Q: What does DFT-r2SCAN give for ReMnB4 (space group No. 51)?
A: The volume is 8 Å³ per atom.